{"compound": "the reaction CHCHCCCHCH* → CHCHCCCH* + CH* on Si-terminated IrSi(011) (axes b < a < c)", "method": "harmonic transition-state theory on rev-vdW-DF2", "remark": "this method missed its lab check on barriers", "base-10 logarithm of the forward reaction rate constant in s⁻¹ at 200 °C": -6.6, "base-10 logarithm of the forward reaction rate constant in s⁻¹ at 300 °C": -3.2, "base-10 logarithm of the forward reaction rate constant in s⁻¹ at 400 °C": -0.7, "log10 of the backward rate constant in site⁻¹ s⁻¹ at 300 °C and unit coverages": 6.7}
{"compound": "Mo atom inserted into amorphous HfSiO4", "system": "charge +1, Fermi level at mid-gap, mean over cells' lowest sites", "method": "PBEsol on r2SCAN geometries", "remark": "not checked against measurements; a learned potential made the glass", "formation energy in the Mo-rich limit (bulk Mo reference) [eV]": 3.41, "insertion energy relative to an isolated Mo atom [eV]": -3.71}
{"compound": "gas-phase insertion pathway from WCl5 + SiCl2 to W(SiCl3)Cl4", "method": "r2SCAN-D4//ωB97X-D3(BJ)", "remark": "the same calculation in ωB97M-V missed its lab check on transition metals' reaction enthalpies; strong spin-orbit coupling is left out", "enthalpy change of the reaction at 298 K [kJ/mol]": -159.3}
{"compound": "oxygen as an impurity at the asymmetrical 77° (9 -5 -4 -3)//(-3 8 -5 -7) boundary in h.c.p. ruthenium", "system": "lowest arrangement found, 2.17 solute atoms per nm²", "method": "r2SCAN", "remark": "not checked against measurements; the solute changed the boundary's structure", "mean E_seg per solute from the lowest-energy site in bulk Ru, negative if bound [eV]": -2.58}